DFT results

## Si–O bond cleavage in SiF<sub>3</sub>-OSi(OH)<sub>3</sub> (a cluster model of SiO<sub>2</sub>) by H<sub>2</sub>SO<sub>4</sub> in aqueous solution, 3 further explicit waters, etchant at 1 mol/L, its parts already together, associative path
PBE0-D3(BJ)/SMD//B3LYP-D4 results
remark: this method missed its lab check
ΔG‡ at 25 °C (maximum rise in G from the reactants or any prior minimum): 64.1 kJ mol⁻¹
log10 of the pseudo-first-order Eyring rate constant per bond in s⁻¹ at 25 °C and 1 mol/L preassociated etchant: 1.6

## aqueous cleavage of the Si-B bond of Si(OH)3-BH3⁻ (a cluster model of boron-doped silicon) by water, 3 further explicit waters, in pure water, direct path with no adduct
DLPNO-CCSD(T)/CBS//B3LYP-D4 plus ωB97M-V/SMD solvation results
remark: this method missed its lab check
ΔG‡ at 25 °C (maximum rise in G from the reactants or any prior minimum): 149.5 kJ mol⁻¹
log10 of the Eyring rate constant per bond (s⁻¹) in pure water at 25 °C: -13.4

## Si–N bond cleavage by aqueous NH<sub>2</sub>O⁻ in the silicon nitride cluster model Si(NHSiH<sub>3</sub>)<sub>2</sub>F-NHSiH<sub>3</sub>, 3 further explicit waters, etchant at 1 mol/L, associative path
PBE0-D3(BJ)/SMD//B3LYP-D4 results
remark: this method missed its lab check; ωB97M-V's Si-N barriers are far below those from measured etch rates
ΔG‡ at 25 °C (maximum rise in G from the reactants or any prior minimum): 57.4 kJ mol⁻¹
common logarithm of the transition-state theory (TST) rate per bond per second in 1 molar etchant at 25 °C: 2.7

## the aqueous cleavage of the In-O bond of In(OH)F(H2O)-OIn(OH)2(H2O) (a cluster model of In2O3) by H3PO4, 3 further explicit waters, etchant at 1 mol/L, a path on which the metal first binds the new group
ωB97M-V/C-PCM//B3LYP-D4 results
remark: this method missed its lab check; the metal has fewer neighbors than in many solids, so may react far more easily than its film; the metal may hold too few waters; ωB97M-V's barriers on metals are below measured ones; forms with a further bridge, which can be much lower, were left out
ΔG‡ at 25 °C (maximum rise in G from the reactants or any prior minimum): 57.7 kJ mol⁻¹
common logarithm of the transition-state theory (TST) rate per bond per second in 1 molar etchant at 25 °C: 2.7

## aqueous cleavage of the Si-Si bond of SiH3-SiH3 (a cluster model of silicon) by F⁻, 3 further explicit waters, etchant at 1 mol/L, associative path
ωB97M-V/SMD//B3LYP-D4 results
remark: this method missed its lab check
ΔG‡ at 25 °C (maximum rise in G from the reactants or any prior minimum): 86.0 kJ mol⁻¹
common logarithm of the transition-state theory (TST) rate per bond per second in 1 molar etchant at 25 °C: -2.3
base-10 logarithm of the second-order rate constant per bond in L/(mol·s) from the Eyring equation at 25 °C and infinite dilution: -2.3

## the aqueous cleavage of the Si-N bond of SiF3-NHSiH3 (a cluster model of silicon nitride) by water (helped by HF), 3 further explicit waters, etchant at 1 mol/L, associative path
PBE0-D3(BJ)/SMD//B3LYP-D4 results
remark: this method missed its lab check; another path, with a much lower barrier, may be taken instead; rough, as its top isn't a saddle; ωB97M-V's Si-N barriers are far below those from measured etch rates
ΔG‡ at 25 °C (maximum rise in G from the reactants or any prior minimum): 30.1 kJ mol⁻¹
common logarithm of the transition-state theory (TST) rate per bond per second in 1 molar etchant at 25 °C: 7.5

## oxidation of the Ga–N bond in the GaN cluster model Ga(OH)<sub>2</sub>(H<sub>2</sub>O)-NH<sub>2</sub> by H<sub>2</sub>O<sub>2</sub> in aqueous solution, 3 further explicit waters, etchant at 1 mol/L, multistep oxidation
PBE0-D3(BJ)/SMD//B3LYP-D4 results
remark: this method missed its lab check; the metal has fewer neighbors than in many solids, so may react far more easily than its film; the metal may hold too few waters; ωB97M-V's barriers on metals are below measured ones
ΔG‡ at 25 °C (maximum rise in G from the reactants or any prior minimum): 148.5 kJ mol⁻¹
common logarithm of the transition-state theory (TST) rate per bond per second in 1 molar etchant at 25 °C: -13.2

## Si–N bond cleavage by aqueous HF<sub>2</sub>⁻ in the silicon nitride cluster model Si(NH<sub>2</sub>)<sub>3</sub>-NHSiH<sub>3</sub>, 3 further explicit waters, etchant at 1 mol/L, an alternative to the lowest path found, associative path
r2SCAN-D4/SMD//B3LYP-D4 results
remark: this method missed its lab check; ωB97M-V's Si-N barriers are far below those from measured etch rates
ΔG‡ at 25 °C (maximum rise in G from the reactants or any prior minimum): 65.9 kJ mol⁻¹

## aqueous-phase Ge–H bond breaking by F⁻ attack on a Ge(GeH<sub>3</sub>)F<sub>2</sub>–H cluster representing germanium, 3 further explicit waters, etchant at 1 mol/L, associative path
ωB97M-V/C-PCM//B3LYP-D4 results
remark: this method missed its lab check; ωB97M-V's barriers for Ge and SiGe are far above those from measured etch rates
ΔG‡ at 25 °C (maximum rise in G from the reactants or any prior minimum): 128.7 kJ mol⁻¹
common logarithm of the transition-state theory (TST) rate per bond per second in 1 molar etchant at 25 °C: -9.8

## aqueous cleavage of the B-O bond of [B(OH)2F-OSiH3]⁻ (a cluster model of borosilicate glass) by water, 3 further explicit waters, in pure water, dissociative path
DLPNO-CCSD(T)/CBS//B3LYP-D4 plus ωB97M-V/SMD solvation results
remark: this method missed its lab check
ΔG‡ at 25 °C (maximum rise in G from the reactants or any prior minimum): 67.9 kJ mol⁻¹
log10 of the Eyring rate constant per bond (s⁻¹) in pure water at 25 °C: 0.9

## aqueous reaction Sn(OH)<sub>3</sub>-OSi(OH)<sub>3</sub> + F⁻ (Sn–O cleavage, Sn silicate cluster model), 3 further explicit waters, etchant at 1 mol/L, a path on which the metal first binds the new group
PBE0-D3(BJ)/SMD//B3LYP-D4 results
remark: this method missed its lab check; the metal has fewer neighbors than in many solids, so may react far more easily than its film; the metal may hold too few waters; ωB97M-V's barriers on metals are below measured ones; forms with a further bridge, which can be much lower, were left out
ΔG‡ at 25 °C (maximum rise in G from the reactants or any prior minimum): 29.2 kJ mol⁻¹
common logarithm of the transition-state theory (TST) rate per bond per second in 1 molar etchant at 25 °C: 7.7

## aqueous cleavage of the Si-O bond of Si(OH)3-OAs(OH)2 (a cluster model of arsenic-doped oxide) by F⁻, 3 further explicit waters, etchant at 1 mol/L, associative path
ωB97M-V/C-PCM//B3LYP-D4 results
remark: this method missed its lab check
ΔG‡ at 25 °C (maximum rise in G from the reactants or any prior minimum): 36.0 kJ mol⁻¹
common logarithm of the transition-state theory (TST) rate per bond per second in 1 molar etchant at 25 °C: 6.5

## the aqueous cleavage of the Si-N bond of Si(SiH3)(NH2)2-NHSiH3 (a cluster model of silicon-rich nitride) by HF with H3O⁺, 3 further explicit waters, etchant at 1 mol/L, its parts already together, an alternative to the lowest path found, associative path
r2SCAN-D4/SMD//B3LYP-D4 results
remark: this method missed its lab check; ωB97M-V's Si-N barriers are far below those from measured etch rates
ΔG‡ at 25 °C (maximum rise in G from the reactants or any prior minimum): 37.5 kJ mol⁻¹

## the aqueous cleavage of the Ge-O bond of Ge(OH)3-OGeH3 (a cluster model of GeO2) by acid hydrolysis with H3O⁺, 3 further explicit waters, etchant at 1 mol/L, an alternative to the lowest path found, associative path
ωB97M-V/SMD//B3LYP-D4 results
remark: this method missed its lab check; probably too high, as the hydronium must stay beside the bond
ΔG‡ at 25 °C (maximum rise in G from the reactants or any prior minimum): 54.2 kJ mol⁻¹

## breaking of the In-O bond in a cluster model of In<sub>2</sub>O<sub>3</sub>, In(OH)F(H<sub>2</sub>O)-OIn(OH)<sub>2</sub>(H<sub>2</sub>O), on reaction with HF<sub>2</sub>⁻ in the aqueous phase, 3 further explicit waters, etchant at 1 mol/L, a path on which the metal first binds the new group
ωB97M-V/SMD//B3LYP-D4 results
remark: this method missed its lab check; rough, as its top isn't a saddle; the metal has fewer neighbors than in many solids, so may react far more easily than its film; the metal may hold too few waters; ωB97M-V's barriers on metals are below measured ones; forms with a further bridge, which can be much lower, were left out
ΔG‡ at 25 °C (maximum rise in G from the reactants or any prior minimum): 43.7 kJ mol⁻¹
common logarithm of the transition-state theory (TST) rate per bond per second in 1 molar etchant at 25 °C: 5.1

## the aqueous cleavage of the Si-Si bond of Si(OSiH3)(SiH3)(OH)-SiH3 (a cluster model of silicon with oxygen) by water, 3 further explicit waters, in pure water, associative path
LC-ωPBE-D3(BJ)/SMD//B3LYP-D4 results
remark: this method missed its lab check
ΔG‡ at 25 °C (maximum rise in G from the reactants or any prior minimum): 97.4 kJ mol⁻¹
log10 of the Eyring rate constant per bond (s⁻¹) in pure water at 25 °C: -4.3

## aqueous reaction Zn(OH)(H<sub>2</sub>O)<sub>2</sub>-OGa(OH)<sub>2</sub>(H<sub>2</sub>O) + H<sub>3</sub>PO<sub>4</sub> (Zn-O scission, cluster model of In, Ga, Zn or Sn oxide, e.g. IGZO, ITO), 3 further explicit waters, etchant at 1 mol/L, a path on which the metal first binds the new group
PBE0-D3(BJ)/SMD//B3LYP-D4 results
remark: this method missed its lab check; the metal has fewer neighbors than in many solids, so may react far more easily than its film; the metal may hold too few waters; ωB97M-V's barriers on metals are below measured ones; forms with a further bridge, which can be much lower, were left out
ΔG‡ at 25 °C (maximum rise in G from the reactants or any prior minimum): 11.9 kJ mol⁻¹
common logarithm of the transition-state theory (TST) rate per bond per second in 1 molar etchant at 25 °C: 10.7

## aqueous cleavage of the Si-O bond of Si(OH)3-OH by acetic acid, 3 further explicit waters, etchant at 1 mol/L, an alternative to the lowest path found, associative path
ωB97M-V/C-PCM//B3LYP-D4 results
remark: this method missed its lab check
ΔG‡ at 25 °C (maximum rise in G from the reactants or any prior minimum): 78.3 kJ mol⁻¹

## the aqueous cleavage of the Si-Cl bond of SiCl(OH)2-Cl by water, 3 further explicit waters, in pure water, associative path
r2SCAN-D4/SMD//B3LYP-D4 results
remark: this method missed its lab check
ΔG‡ at 25 °C (maximum rise in G from the reactants or any prior minimum): 35.8 kJ mol⁻¹
log10 of the Eyring rate constant per bond (s⁻¹) in pure water at 25 °C: 6.5

## the aqueous cleavage of the Si-O bond of Si(CH2NH2)(OH)2-OSiH3 (a cluster model of a low-k film or a silane's monolayer) by HF2⁻, 3 further explicit waters, etchant at 1 mol/L, associative path
LC-ωPBE-D3(BJ)/SMD//B3LYP-D4 results
remark: this method missed its lab check
ΔG‡ at 25 °C (maximum rise in G from the reactants or any prior minimum): 50.0 kJ mol⁻¹
common logarithm of the transition-state theory (TST) rate per bond per second in 1 molar etchant at 25 °C: 4.0

## Si–C bond cleavage in the SiC or SiCO cluster model Si(CH<sub>2</sub>SiH<sub>3</sub>)F<sub>2</sub>-CH<sub>2</sub>SiH<sub>3</sub> by HF in aqueous solution, 3 further explicit waters, etchant at 1 mol/L, associative path
PBE0-D3(BJ)/SMD//B3LYP-D4 results
remark: this method missed its lab check
ΔG‡ at 25 °C (maximum rise in G from the reactants or any prior minimum): 155.9 kJ mol⁻¹
common logarithm of the transition-state theory (TST) rate per bond per second in 1 molar etchant at 25 °C: -14.5

## breaking of the Si-O bond in a cluster model of SiO<sub>2</sub>, Si(OH)<sub>2</sub>F-OSiH<sub>3</sub>, on reaction with HF<sub>2</sub>⁻ in the aqueous phase, 3 further explicit waters, etchant at 1 mol/L, associative path
DLPNO-CCSD(T)/CBS//B3LYP-D4 plus ωB97M-V/SMD solvation results
remark: this method missed its lab check
ΔG‡ at 25 °C (maximum rise in G from the reactants or any prior minimum): 41.4 kJ mol⁻¹
common logarithm of the transition-state theory (TST) rate per bond per second in 1 molar etchant at 25 °C: 5.5

## AcOOH oxidation in aqueous medium of the Ge–Si bond in a cluster mimicking SiGe beneath a native oxide film (Ge(OSiH<sub>3</sub>)<sub>2</sub>(SiH<sub>3</sub>)-SiH<sub>3</sub>), 3 further explicit waters, etchant at 1 mol/L, multistep oxidation
PBE0-D3(BJ)/SMD//B3LYP-D4 results
remark: this method missed its lab check; ωB97M-V's barriers for Ge and SiGe are far above those from measured etch rates
ΔG‡ at 25 °C (maximum rise in G from the reactants or any prior minimum): 77.6 kJ mol⁻¹
common logarithm of the transition-state theory (TST) rate per bond per second in 1 molar etchant at 25 °C: -0.8

## aqueous cleavage of the Ga-O bond of Ga(OH)2(H2O)-OZn(OH)(H2O)2 (a cluster model of an oxide of In, Ga, Zn or Sn, such as IGZO or ITO) by oxalic acid, 3 further explicit waters, etchant at 1 mol/L, a path on which the metal first binds the new group
ωB97M-V/SMD//B3LYP-D4 results
remark: this method missed its lab check; rough, as its top isn't a saddle; the metal has fewer neighbors than in many solids, so may react far more easily than its film; the metal may hold too few waters; ωB97M-V's barriers on metals are below measured ones; forms with a further bridge, which can be much lower, were left out
ΔG‡ at 25 °C (maximum rise in G from the reactants or any prior minimum): 44.0 kJ mol⁻¹
common logarithm of the transition-state theory (TST) rate per bond per second in 1 molar etchant at 25 °C: 5.1

## Si-H cleavage by H2O(l) in SiH(SiH<sub>3</sub>)<sub>2</sub>-H (cluster model for Si), 2 further explicit waters, in pure water, direct path with no adduct
DLPNO-CCSD(T)/CBS//B3LYP-D4 plus ωB97M-V/SMD solvation results
remark: this method missed its lab check
ΔG‡ at 25 °C (maximum rise in G from the reactants or any prior minimum): 159.7 kJ mol⁻¹
log10 of the Eyring rate constant per bond (s⁻¹) in pure water at 25 °C: -15.2

## aqueous cleavage of the Ti-N bond of Ti(NH2)3-NHTi(NH2)3 (a cluster model of a nitrogen-rich nitride of Ti) by HCl, 3 further explicit waters, etchant at 1 mol/L, its parts already together, direct path with no adduct
r2SCAN-D4/SMD//B3LYP-D4 results
remark: this method missed its lab check; the metal has fewer neighbors than in many solids, so may react far more easily than its film; the metal may hold too few waters; ωB97M-V's barriers on metals are below measured ones; forms with a further bridge, which can be much lower, were left out
ΔG‡ at 25 °C (maximum rise in G from the reactants or any prior minimum): 52.2 kJ mol⁻¹
log10 of the pseudo-first-order Eyring rate constant per bond in s⁻¹ at 25 °C and 1 mol/L preassociated etchant: 3.6

## cleavage of the Ge–Sn bond by aqueous F⁻ in the GeH<sub>2</sub>(OH)-SnH<sub>3</sub> cluster model of GeSn, 3 further explicit waters, etchant at 1 mol/L, direct path with no adduct
PBE0-D3(BJ)/SMD//B3LYP-D4 results
remark: this method missed its lab check
ΔG‡ at 25 °C (maximum rise in G from the reactants or any prior minimum): 129.8 kJ mol⁻¹
common logarithm of the transition-state theory (TST) rate per bond per second in 1 molar etchant at 25 °C: -9.9

## aqueous cleavage of the Ga-N bond of [Ga(OH)3-NH2]⁻ (a cluster model of GaN in an alkali) by F⁻, 3 further explicit waters, etchant at 1 mol/L, an alternative to the lowest path found, a path on which the metal first binds the new group
LC-ωPBE-D3(BJ)/SMD//B3LYP-D4 results
remark: this method missed its lab check; continuum solvation is poor at so high a charge; the metal has fewer neighbors than in many solids, so may react far more easily than its film; the metal may hold too few waters; ωB97M-V's barriers on metals are below measured ones
ΔG‡ at 25 °C (maximum rise in G from the reactants or any prior minimum): 57.3 kJ mol⁻¹

## Si–O bond cleavage in Si(OH)<sub>3</sub>-OSi(OH)<sub>3</sub> (a cluster model of SiO<sub>2</sub>) by H<sub>3</sub>PO<sub>4</sub> in aqueous solution, 3 further explicit waters, etchant at 1 mol/L, associative path
LC-ωPBE-D3(BJ)/SMD//B3LYP-D4 results
remark: this method missed its lab check
ΔG‡ at 25 °C (maximum rise in G from the reactants or any prior minimum): 73.6 kJ mol⁻¹
common logarithm of the transition-state theory (TST) rate per bond per second in 1 molar etchant at 25 °C: -0.1

## aqueous cleavage of the Si-O bond of Si(OH)2-O in the ring Si(OH)2O(Si(OH)2O)3 (a cluster model of SiO2) by HF2⁻, 3 further explicit waters, etchant at 1 mol/L, associative path
PBE0-D3(BJ)/SMD//B3LYP-D4 results
remark: this method missed its lab check
ΔG‡ at 25 °C (maximum rise in G from the reactants or any prior minimum): 54.7 kJ mol⁻¹
common logarithm of the transition-state theory (TST) rate per bond per second in 1 molar etchant at 25 °C: 3.2

## wet chemical oxidation of the Si-Si bond of SiH(OH)<sub>2</sub>-SiH<sub>3</sub> (Si cluster model) with aqueous H<sub>2</sub>O<sub>2</sub>, 3 further explicit waters, etchant at 1 mol/L, multistep oxidation
ωB97M-V/C-PCM//B3LYP-D4 results
remark: this method missed its lab check
ΔG‡ at 25 °C (maximum rise in G from the reactants or any prior minimum): 93.9 kJ mol⁻¹
common logarithm of the transition-state theory (TST) rate per bond per second in 1 molar etchant at 25 °C: -3.7

## wet-etch reaction in which aqueous HF<sub>2</sub>⁻ breaks the Ge-Ge bond of germanium modeled as a Ge(GeH<sub>3</sub>)<sub>2</sub>(OH)-GeH<sub>3</sub> cluster, 3 further explicit waters, etchant at 1 mol/L, direct path with no adduct
r2SCAN-D4/SMD//B3LYP-D4 results
remark: this method missed its lab check; ωB97M-V's barriers for Ge and SiGe are far above those from measured etch rates
ΔG‡ at 25 °C (maximum rise in G from the reactants or any prior minimum): 116.2 kJ mol⁻¹
common logarithm of the transition-state theory (TST) rate per bond per second in 1 molar etchant at 25 °C: -7.6